niobium disilicide (space group P6222), free-standing (10-11) slab, 0.43 nm thick,, 11 atomic layers, both faces Si-terminated and cut 0.67 Å above the next Si layer by PBEsol on rescaled r2SCAN geometries (remark: not checked against measurements; the relaxation wasn't fully converged) → excess energy over the bulk crystal (0 K, surplus atoms referred to diamond Si) 0.888 eV/atom, excess energy per nominal surface area (0 K, surplus atoms referred to diamond Si) 2.11 J/m²
OsAl (space group Pm-3m), free-standing (111) slab, 3.03 nm thick,, 35 atomic layers, both faces Al-terminated by r2SCAN (remark: not checked against measurements) → excess energy over the bulk crystal (0 K, surplus atoms referred to Al metal) 0.124 eV/atom, excess energy per nominal surface area (0 K, surplus atoms referred to Al metal) 2.23 J/m²
Al2Sc (space group Fd-3m), free-standing (110) slab, 1.16 nm thick,, 9 atomic layers, both faces Al-terminated by r2SCAN (remark: not checked against measurements) → excess energy over the bulk crystal (0 K, surplus atoms referred to Al metal) 0.279 eV/atom, excess energy per nominal surface area (0 K, surplus atoms referred to Al metal) 1.44 J/m²
Re (space group P63/mmc), free-standing 3.11 nm thick (10-10) film, 26 atomic layers, both faces Re-terminated and cut 0.80 Å above the next layer by PBEsol on rescaled r2SCAN geometries (remark: not checked against measurements) → excess energy over the bulk crystal (0 K) 0.193 eV/atom, excess energy per nominal surface area (0 K) 3.28 J/m²
Al3Ir (space group P63/mmc), freestanding [0001]-oriented nanowire, 0.63 nm in diameter,, 16 atoms per repeat, as Al12Ir4 by RPBE on rescaled r2SCAN geometries (remark: not checked against measurements; partly reconstructed from the ideal cut) → excess energy over the bulk crystal (0 K) 0.884 eV/atom, excess energy per nominal surface area (0 K) 1.44 J/m²
ScAl (space group Pm-3m), free-standing (100) slab, 1.18 nm thick,, 7 atomic layers, both faces Al-terminated by r2SCAN (remark: not checked against measurements) → excess energy over the bulk crystal (0 K, surplus atoms referred to Al metal) 0.246 eV/atom, excess energy per nominal surface area (0 K, surplus atoms referred to Al metal) 1.21 J/m²
Al3Hf (space group I4/mmm), free-standing (101) slab, 2.96 nm thick,, D022 structure, 33 atomic layers, both faces Al-terminated and cut 0.90 Å above the next Al layer by r2SCAN (remark: not checked against measurements; partly reconstructed from the ideal cut) → excess energy over the bulk crystal (0 K, surplus atoms referred to Al metal) 0.109 eV/atom, excess energy per nominal surface area (0 K, surplus atoms referred to Al metal) 1.51 J/m²
Cu3Al (space group Pmmn), free-standing (100) slab, 0.84 nm thick,, with the a axis shorter than b, 4 atomic layers by r2SCAN (remark: not checked against measurements) → excess energy over the bulk crystal (0 K) 0.266 eV/atom, excess energy per nominal surface area (0 K) 1.49 J/m²